1. amorphous InGaZnO4, O atom (bonded to 1 In, 1 Ga and 1 Zn; to 2 In and 1 Ga without the defect; 1.79 Å from the defect) at an O vacancy (charge +2; the missing O was bonded to 2 Ga and 1 Zn; nearest metals Zn at 1.9 Å, Ga at 2.1 Å, Ga at 2.7 Å, In at 3.6 Å and Ga at 3.8 Å): LAK on r²SCAN geometries (remark: such values missed their lab check; a learned potential made the glass; includes a lasting rearrangement of the glass) ¹⁷O quadrupole coupling constant (C_Q) 5.34 MHz